Simulation summary

[r²SCAN] W7Ta in Im-3m, (100) surface, outermost layer half a plane of W, subsurface TaW3: vacuum work function = 3.72 eV
[r²SCAN] wolframite-type scandium tantalate: cohesive energy including spin-orbit coupling = 7.29 eV/atom
[r2SCAN+rVV10 with HSE06 band edges] WSeS in P-6m2, F on Se's site (remark: further charges may be stable): number of unpaired electrons (q = +1) = 0.00, number of unpaired electrons (q = 0) = 1
[r2SCAN+rVV10] TiSnO3 in R-3: layer exfoliation energy = 15.7 meV/Å^2, exfoliation energy E_exf = 35 meV/atom, single-layer ionisation potential = 5.76 eV
[r²SCAN] HfAgYS4 in Imma, (110) surface, outermost layer half a plane of Ag, subsurface S, from the bulk band edges: CBM depth below vacuum = 4.39 eV
[r2SCAN with HSE06 band edges] α-silver aluminate, magnesium-on-aluminum substitution: (0/-1) charge transition level above the VBM = 0.15 eV, (0/-1) charge transition level below the CBM = 2.65 eV
[r²SCAN] Al2Ni4Y3 in C2/m, (100) surface, outermost layer Ni, subsurface Y: vacuum work function = 3.40 eV
[r2SCAN with HSE06 band edges] topaz-type Al2GeO4F2, magnesium-on-aluminum substitution, Δμ at the growth limit of lowest defect ΔH_f (remark: further charges may be stable): defect formation energy at the valence band maximum (q = 0) = 1.83 eV, defect formation energy at the valence band maximum (q = -1) = 3.76 eV
[r²SCAN] Al12LaO19 in P6_3mc, (10-10) surface, outermost layer La (out of LaAl6O2), subsurface O, half a plane of O, Al6O2 (out of LaAl6O2) and 2 O: μ_loc (topmost La atoms) = 0.00 Bohr magnetons
[r2SCAN+rVV10 with HSE06 band edges] K2GeSe3 in P-1, interstitial hydrogen, Δμ at the growth limit of lowest defect ΔH_f: defect formation energy at the valence band maximum (q = +1) = 0.08 eV, defect formation energy at the valence band maximum (q = 0) = 1.85 eV, defect formation energy at the valence band maximum (q = -1) = 3.04 eV
[r²SCAN] PtNiCa2O6 in C2/m: distance to the convex hull = 103 meV/atom, E_coh = 4.91 eV/atom, crystallographic density D_x = 6.55 g cm⁻³, energy of formation including the spin-orbit interaction = -1.770 eV/atom
[r²SCAN] c-boron nitride, silicon-on-boron substitution next to a silicon-on-boron substitution: (+2/+1) charge transition level above the VBM = 3.38 eV, (+1/0) charge transition level above the VBM = 3.81 eV
[r²SCAN] monoclinic zirconia, diffusion of interstitial sulfur, +2 charge state (remark: this method missed its lab check): energy barrier for diffusion within the (1 0 0) plane = 2.39 eV
[HSE] Cs2MoS4 in Pnma, (101) surface, ending in 2 S over Cs, from the bulk band edges: ionisation energy = 5.99 eV
[r²SCAN] UGeS in P4/nmm, (100) surface, outermost layer UGeS, subsurface UGeS: μ_loc (topmost U atoms) = 2.34 Bohr magnetons
[r2SCAN+rVV10] Ba3Se4I2 in C2/c, (11-1) surface, outermost layer I, subsurface Se, from the bulk band edges: ionisation energy = 4.77 eV
[r²SCAN] GaCu2Ca2 in Immm, (001) surface, outermost layer Ca, subsurface Cu2Ga: vacuum work function = 2.13 eV
[r²SCAN] InCoSc2 in P4/mmm, (102) surface, outermost layer Sc, subsurface CoIn: vertical relaxation of surface scandium (negative towards the centre of the slab) = 0.15 angstrom
[r2SCAN with HSE06 band edges] Sr4CaO5 in I4/m, Ca vacancy: luminescence band width at 300 K for capture of an electron by the defect with charge -1 = 0.52 eV
[HSE] 4H-SiC in P63mc, C on Si's site next to interstitial C (remark: another spin is within 0.1 eV): defect magnetic moment μ in the q = 0 state = 0 Bohr magnetons
[r2SCAN+rVV10] Ge2SiAs3 in C2/m: monolayer thickness excluding van der Waals radii = 4.92 angstrom, interlayer distance in the bulk crystal = 6.87 angstrom, d_min (interlayer, atom to atom) = 3.57 angstrom
[r²SCAN] RuTaAs in F-43m, (110) surface, outermost layer RuTaAs, subsurface RuTaAs: vertical relaxation of surface tantalum (negative towards the centre of the slab) = -0.08 angstrom, vertical relaxation of surface ruthenium (negative towards the centre of the slab) = -0.07 angstrom, vertical relaxation of surface arsenic (negative towards the centre of the slab) = 0.07 angstrom
[r2SCAN with HSE06 band edges] Zn2Sr2As3 in C2/m, interstitial hydrogen: (+1/-1) charge transition level above the VBM = 0.22 eV, (+1/-1) charge transition level below the CBM = 0.43 eV
[r²SCAN] Pt2Pd2Co in I4/mmm, (103) surface, outermost layer half a plane of Co, subsurface Pt: μ_loc (topmost Co atoms) = 2.26 Bohr magnetons, μ_loc (topmost Pt atoms) = 0.36 Bohr magnetons